Simulation summary

We ran HSE06 on r2SCAN geometries on an In atom (neighbours O at 2.14, 2.15, 2.16, 2.18 and 2.34 Å; H at 1.96 Å; nearest metal In at 3.25 Å; 1.96 Å from the defect) at an O vacancy holding two H (charge +2; as one H on metal and a hydroxyl; the missing O was bonded to 4 In; nearest metals In at 2.1 Å, In at 2.1 Å, In at 2.4 Å, In at 2.6 Å and In at 3.5 Å) in a-In2O3 (remark: such values missed their lab check, which had only other elements; a learned potential made the glass) and found that its quadrupole coupling C_Q of ¹¹⁵In is 144 MHz and its field-gradient asymmetry η is 0.51. When an In atom (bonded to 6 O; 2.96 Å from the defect) at interstitial H (charge -1; as H on metal; nearest metals In at 1.8 Å, In at 1.9 Å, In at 3.0 Å, In at 3.5 Å and Zn at 3.6 Å) in a-InZnO (In:Zn = 5:1) is calculated with r2SCAN (remark: such values missed their lab check, which had only other elements; a learned potential made the glass; usually not the lowest form at this charge), the quadrupole coupling C_Q of ¹¹⁵In is -232 MHz and the field-gradient asymmetry η is 0.29. We ran r2SCAN on an In atom (bonded to 5 O; 3.77 Å from the defect) at an O vacancy holding two H (charge 0; as two H on metals; the missing O was bonded to 2 In and 2 Zn; nearest metals Zn at 2.1 Å, In at 2.3 Å, In at 2.5 Å, In at 3.0 Å and Zn at 3.3 Å) in a-InZnO (In:Zn = 2:1) (remark: such values missed their lab check, which had only other elements; a learned potential made the glass; includes a lasting rearrangement of the glass) and found that its quadrupole coupling C_Q of ¹¹⁵In is -293 MHz and its field-gradient asymmetry η is 0.49. When an In atom (bonded to 5 O; 2.54 Å from the defect) at interstitial H (charge -1; as a hydroxyl; nearest metals Ga at 2.4 Å, In at 2.5 Å, In at 2.7 Å, In at 2.7 Å and In at 2.8 Å) in a-InGaO (In:Ga = 2:1) is calculated with r2SCAN (remark: such values missed their lab check, which had only other elements; a learned potential made the glass; metals trap two of the electrons, and in HSE06 such forms are almost never as stable as charge +1), the quadrupole coupling C_Q of ¹¹⁵In is -147 MHz and the field-gradient asymmetry η is 0.63.